First-principles data

The reaction H2O(g) → OH* + H* (dissociative adsorption; OH goes to the Al atom and H to the Sb atom) at two bonded surface atoms (bare Al and bare Sb) on AlSb(110) surface without adsorbates (A = 1.61 nm² per surface cell) was studied in r2SCAN+rVV10, where its new O-Al bond length in the product equals 1.70 Å and its new H-Sb bond length in the product equals 1.77 Å.